First-principles data

r2SCAN molecular dynamics predicts that the recoil ejection of Hf from the surface of rearranged form of bare monoclinic HfO2(001), then modified (O replaced by S: 11.4 per nm²) (kick along the outward normal to the Hf atom, which has 2 Hf-O and 5 Hf-S bonds to the surface and lies 1.36 Å below the highest atom, 1.06 nm² cell at 0 K, one trajectory after a recoil of 21.3 eV) has a ΔE_pot(t = 89.97 fs) of 8.97 eV, a ΔE_pot(t = 108.99 fs) of 11.51 eV, a ΔE_pot(t = 129.56 fs) of 13.43 eV, a ΔE_pot(t = 161.64 fs) of 14.06 eV, a ΔE_pot(t = 260.75 fs) of 12.59 eV and a ΔE_pot(t = 319.02 fs) of 14.32 eV.
r2SCAN molecular dynamics gives the recoil ejection of Si from the surface of Cl-terminated Si(100)-(2×1) (one Cl per dimer atom) (single MD trajectory, 13.44 eV outward normal recoil of Si (4 Si-Si surface bonds, depth 3.15 Å below the top atom), cell area 1.18 nm², 0 K) a ΔE_pot(t = 5.71 fs) of 1.55 eV, a ΔE_pot(t = 12.03 fs) of 4.07 eV, a ΔE_pot(t = 17.96 fs) of 5.15 eV, a ΔE_pot(t = 25.81 fs) of 6.47 eV, a ΔE_pot(t = 34.89 fs) of 7.83 eV and a ΔE_pot(t = 45.49 fs) of 8.31 eV.
r2SCAN molecular dynamics gives one impact of a neutral 5 eV F atom on bare (110) face of Mo (θ = 0° from the surface normal, impact parameter b = 0.87 Å (Mo, top layer) and 0.84 Å (Mo, depth 2.1 Å), T_slab = 0 K, depth = 0 at the topmost host atom, negative above) (remark: one trajectory, not a mean) a ΔE_pot(t = 39.8 fs) of -4.20 eV, a ΔE_pot(t = 47.3 fs) of -3.70 eV, a ΔE_pot(t = 137.6 fs) of -1.68 eV, a ΔE_pot(t = 261.5 fs) of -1.44 eV, a ΔE_pot(t = 396.2 fs) of -1.81 eV and a ΔE_pot(t = 596.7 fs) of -2.24 eV.